Simulation summary

HSE06 run on InF (Pnma) finished: calculated electronic band gap Eg with SOC included = 0.00 eV
r²SCAN run on Cd2P2O7 (P-1) finished: B0 = 71 GPa
HSE06 run on CaLa2FeO6 (C2/m) finished: calculated smallest valence-to-conduction band separation at the same k-point = 2.37 eV
r²SCAN run on SrLaMg2Rh (P4/mmm) finished: nearest-neighbour bond length d(La–Rh) = 2.62 angstrom, nearest-neighbour bond length d(Mg–Rh) = 2.68 angstrom, nearest-neighbour bond length d(Sr–Mg) = 3.74 angstrom